r2SCAN on HSE06 geometries run on 4H-carborundum, substitutional Cd impurity at the Si site (CdSi), 4H polytype, charge -1, spin 1/2, on the hexagonal site of Si, about C1 symmetry, nucleus: Si with 4 C at 1.84 to 1.89 Å, 1.84 Å from the atom with the most spin, mean of 2 alike finished: net spin on the atom (in its Voronoi cell) = 0.001 electrons
DD-r2SCAN run on anatase (titania), substitutional N impurity at the O site (NO), spin-polarized, total moment 1 μB at charge state +2 and 0 μB at charge state +1, not the lowest-energy structure but a metastable one at charge state +2 (remark: one charge is never the lowest (negative U); such values missed their lab check) finished: relaxation energy (charge +2, from the geometry of charge +1) = 1.35 eV, Huang Rhys factor (charge +2, from the geometry of charge +1) = 35, effective phonon energy (charge +2, along the +2/+1 configuration coordinate) = 34 meV, relaxation energy (charge +1, from the geometry of charge +2) = 1.26 eV, Huang Rhys factor (charge +1, from the geometry of charge +2) = 32, effective phonon energy (charge +1, along the +2/+1 configuration coordinate) = 34 meV
r2SCAN+rVV10 run on Cu(110) surface, no adsorbates or surface termination groups, reaction NH3 → NH2* + H* (dissociative adsorption), A = 1.08 nm² per surface cell (remark: this method missed its lab check on barriers) finished: activation barrier (from the adsorbed state) = 1.42 eV, transition-state energy (relative to the separated reactants) = 0.40 eV, reverse barrier = 1.16 eV
r2SCAN run on zinc-blende CdS [F-43m], Mn on Cd's site finished: unpaired electrons (charge 0) = 5, local moment on the Mn atom (charge 0, in its PAW sphere) = 4.38 μB
PBEsol run on bare (0001)-oriented Ru, band of the C-H stretch of CH3 bonded to N (the highest in wavenumber of 3 such; 2 modes per cell) at the reacting site after the step SiMe3* → SiMe2* + Me* (earlier: SiMe3(NMe2) dissociates at its bond to NMe2), in-plane cell area of 1.0 nm² (remark: not checked against measurements; the product may have lower forms) finished: infrared intensity (per cell, field normal to the surface) = 39 km/mol
PBEsol on HSE06 geometries run on diamond cubic Si [Fd-3m], Zn on Si's site next to interstitial Co, charge -1, spin 1, about C3v symmetry, nucleus: Zn with 4 Si at 2.30 to 2.43 Å and 1 Co at 2.40 Å, part of the defect, 2.4 Å from the atom with the most spin (remark: the isotropic part lacks core polarization) finished: isotropic ⁶⁷Zn hyperfine coupling a = -4.90 MHz, axial ⁶⁷Zn hyperfine coupling b (A∥ = a + 2b) = -2.63 MHz
RPBE on rescaled rev-vdW-DF2 geometries run on substitutional Sn on a top-layer Si site of the Mo/Si-terminated tetragonal MoSi2(110) surface, relaxed Sn position: off-site (remark: the same calculation in rev-vdW-DF2 missed its lab check on pure metals) finished: substitution energy (Sn taken from solid α-Sn, Si returned to solid Si) = 0.21 eV, segregation energy (from the like site 4.5 Å deep, negative if this site is favored) = -1.96 eV
HSE06 run on 2H-MoS2 [P63/mmc], interstitial Ru (remark: a lower state may be missing; less sure for a partly filled d or f shell; this method missed its lab check) finished: transition level below conduction band (+2/0) = 0.84 eV, transition level below conduction band (0/-1) = 0.49 eV